{"compound": "tetragonal Ca2Zn3", "space_group": "No. 127", "method": "SevenNet-0 (machine-learned potential)", "remark": "doubtful: it relaxed to a cell whose proportions differ from the given one's by over 8%", "second-order elastic constant C44 [GPa]": 21.90, "νH": 0.363, "longitudinal sound velocity vl (polycrystalline) [km/s]": 3.596, "polycrystalline transverse sound velocity [km/s]": 1.666, "θD from the mean sound velocity [K]": 194.8}
{"compound": "tetragonal Cr4W", "space_group": "No. 87", "method": "MACE-MPA-0 (machine-learned potential)", "second-order elastic constant C44 [GPa]": 84.16, "νH": 0.319, "longitudinal sound velocity vl (polycrystalline) [km/s]": 6.285, "polycrystalline transverse sound velocity [km/s]": 3.241, "θD from the mean sound velocity [K]": 461.6}
{"compound": "rhombohedral Al3CuNi", "space_group": "No. 160", "method": "SevenNet-0 (machine-learned potential)", "second-order elastic constant C44 [GPa]": 32.75, "νH": 0.387, "longitudinal sound velocity vl (polycrystalline) [km/s]": 5.621, "polycrystalline transverse sound velocity [km/s]": 2.412, "θD from the mean sound velocity [K]": 337.5}
{"compound": "anatase-type NOTa", "method": "GGA-PBEsol", "second-order elastic constant C44 [GPa]": 48.09, "νH": 0.351, "longitudinal sound velocity vl (polycrystalline) [km/s]": 5.897, "polycrystalline transverse sound velocity [km/s]": 2.827, "θD from the mean sound velocity [K]": 402.1}